Computed values

At the the study of a defect in HSE06 (with r²SCAN+rVV10's lattice and size correction) level, a La-on-Sr substitution (La_Sr) in SrIF in P4/nmm shows a HSE06 defect acceptor level above the VBM of 5.31 eV, a deepest defect level from the nearest band edge (HSE06) of 1.10 eV and a dopant donor level below the CBM (HSE06) of 1.10 eV.